First-principles data

PBEsol on HSE06 geometries predicts that Pd on Ga's site in wurtzite GaN (P63mc) (charge -1, spin 1, about Cs symmetry, nucleus: Ga with 4 N at 1.91 to 1.97 Å, 3.2 Å from the atom with the most spin, mean of 2 alike) has a quadrupole coupling eQVzz/h of ⁶⁹Ga of -11.4 MHz and a net spin on the atom (in its Voronoi cell) of 0.004 electrons.

r²SCAN on HSE06 geometries gives a vanadium substitutional on gallium in beta-Ga₂O₃ (No. 12) (charge 0, spin 1, on the Ga site with 6 O at a mean 2.00 Å, about Cs symmetry, nucleus: Ga with 4 O at 1.83 to 1.86 Å, 3.33 Å from the atom with the most spin, mean of 2 alike) a quadrupole coupling eQVzz/h of ⁶⁹Ga of 14.5 MHz and a net spin on the atom (in its Voronoi cell) of 0.004 electrons.